With GGA-PBEsol, we obtain for Fe3O4 (No. 227) (biaxial ε∥ = +0.8%, (110) plane) (remark: not the ground state) a density of states within about 0.4 eV of the Fermi level of 0.875 states/eV per atom, a spin polarisation near the Fermi level of -92.62 %, a largest spin moment on one atom of 3.365 μB, an energy relative to the unstrained cell of 0.740 meV/atom and a mean in-plane stress, positive in tension of 1.736 GPa. When unstrained Fe3O4 (Fd-3m) is measured, the ordered moment is 3.7 μB (powder, for Fe, 298 K, B (octahedral) site, room temperature uncertain). With GGA-PBE, we obtain for L12 TaRh3 an energy of formation of -0.60 eV/atom.